When willemite-II trisilicon tetranitride in I4̄3d, No. 220 (+1.5% biaxial strain parallel to (111)) is calculated with MACE-MPA-0 (machine-learned potential), the energy relative to the unstrained structure is 8.121 meV/atom and the average of the two in-plane principal stresses (tension taken as positive) is 8.706 GPa.
We ran PBE+D3 on K₂AuP in Cmcm, No. 63 and found that its E_form is -0.45 eV atom⁻¹.
When Sc₂YBN₄ in P3m1, No. 156 (under 8 GPa pressure) is calculated with r2SCAN, the computed electronic band gap is 1.87 eV.
When dicobalt germanide in P6₃/mmc, No. 194 (under 16 GPa pressure) is calculated with PBEsol, the computed electronic band gap is 0.00 eV. When Co2Ge (hexagonal, P63/mmc) at ambient pressure is measured, the band gap is 0 eV (metallic, no gap).
We ran r2SCAN on dimercury oxide in Pn3̄m, No. 224 (under 2 GPa pressure) and found that its volume is 22.5 Å³ per atom.
We ran r2SCAN on KNiPS₄ in P4₂/mnm, No. 136 (+1% biaxial strain parallel to (001)) (remark: doubtful) and found that its reciprocal of the direction-averaged inverse hole effective mass is 4.357 m₀.
We ran WC on β-magnesium dihydride in Pa3̄, No. 205 and found that its energy relative to the rutile phase is 9.69 meV/atom.
When Sc₃Ga₂AlN₆ in Cm, No. 8 is calculated with PET-OMat-S (machine-learned potential), the shear modulus (VRH average) is 55.33 GPa, the Hill Young's modulus EH is 145.2 GPa, the Poisson's ratio from the Hill-averaged bulk and shear moduli is 0.312, the polycrystalline longitudinal elastic wave velocity vl is 6.938 km s⁻¹, the polycrystalline transverse sound velocity is 3.623 km s⁻¹ and the θD from elastic constants is 517.9 K.
We ran EAM (force field) on W3Mo2 in C2/m (-1.6% biaxial strain in the (001) plane) and found that its energy relative to the unstrained structure is 13.63 meV/atom and its average of the two in-plane principal stresses (tension taken as positive) is -8.719 GPa.
When sodium aluminum dioxide in R3m, No. 160 (under 4.5 GPa pressure) is calculated with PBE, the a is 2.874 Å, the unit cell dimension c is 17.21 Å, the mass density is 3.317 g/cm3 and the average nearest-neighbor distance is 1.980 Å. In the lab, NaAlO2 (β, Pna21) at ambient pressure shows a density of 2.693 g/cm³.
We ran PET-OMat-S (machine-learned potential) on lithium nickel dioxide in Imma, No. 74 and found that its volume is 8.5 Å³ per atom.
We ran rigid-ion Morse (force field) on MgZnAl4O8 in Cm (-1.5% biaxial strain in the (001) plane) and found that its energy relative to the unstrained structure is 2.561 meV/atom and its average of the two in-plane principal stresses (tension taken as positive) is -2.841 GPa.
We ran PBE on Ba₂ZrVS₆ in P3̄m1, No. 164 (+0.75% biaxial strain parallel to (112̄0)) and found that its total magnetic moment per atom is 0.06 μB/atom.
We ran r2SCAN on rock-salt lead monoselenide in Fm3̄m, No. 225 and found that its computed electronic band gap is 0.54 eV. Measurements on it find a band gap of 0.27 eV (halite).
When CoPtPd2Si4 in Pm (-1% uniaxial strain along [010]) is calculated with MACE-MPA-0 (machine-learned potential), the energy relative to the unstrained structure is 0.375 meV/atom and the σ (uniaxial, tension positive) is -0.846 GPa.
When CdZnSeTe in I4̄m2, No. 119 is calculated with TASK, the computed Eg^dir is 1.525 eV.